DFT results

compound & symmetry & case & method & remark & result & measured \\
\hline
TaNb3W4Mo4 & Cm & +3% uniaxial strain along [100] & PBE+rVV10L & doubtful: the k-mesh, or the interpolation on it, may be too coarse & N(E) within ~0.4 eV of EF 0.578 states/eV per atom & - \\
chromium nitride & I4/mmm, no. 139 & -1.2% equibiaxial strain in (001) & r2SCAN meta-GGA & - & N(E) within ~0.4 eV of EF 0.191 states/eV per atom; largest local magnetic moment (spin contribution) 2.484 Bohr magnetons & unstrained CrN (phase not stated): ordered moment 2.36 μB (for Cr, 4.2 K, low-temperature distorted phase, neutron diffraction) \\
Zr2TiN3 & P21/m & -1% biaxial strain in the (010) plane & r2SCAN meta-GGA & - & N(E) within ~0.4 eV of EF 0.346 states/eV per atom & - \\
NbSSe & P-6m2 & - & DFT (PBEsol) & doubtful & N(E) within ~0.4 eV of EF 0.693 states/eV per atom & - \\
V₂WMoS₈ & P6̄m2, no. 187 & -2% equibiaxial strain in (0001) & PBE+D3(BJ) & - & N(E) within ~0.4 eV of EF 0.331 states/eV per atom; electron spin polarization in an energy window around EF -12.01 %; largest local magnetic moment (spin contribution) 0.566 Bohr magnetons; E_strained − E_unstrained 11.84 meV atom⁻¹; mean in-plane stress (negative in compression) -5.502 GPa & - \\
AuAg₁₂In₃ & Pmmm, no. 47 & uniaxial strain ε = +1.6% along [010] & r2SCAN meta-GGA & - & N(E) within ~0.4 eV of EF 0.277 states/eV per atom; E_strained − E_unstrained 1.090 meV atom⁻¹; σ_uniaxial (tensile > 0) 1.225 GPa & - \\
WMo₃N₄ & P6₃mc, no. 186 & -2% equibiaxial strain in (0001) & DFT (PBEsol) & - & N(E) within ~0.4 eV of EF 0.420 states/eV per atom; E_strained − E_unstrained 16.95 meV atom⁻¹; mean in-plane stress (negative in compression) -14.61 GPa & - \\
NaFeMnO4 & Imma & - & DFT (PBE) & not the ground state & N(E) within ~0.4 eV of EF 0.453 states/eV per atom; electron spin polarization in an energy window around EF -15.60 %; largest local magnetic moment (spin contribution) 3.635 Bohr magnetons & - \\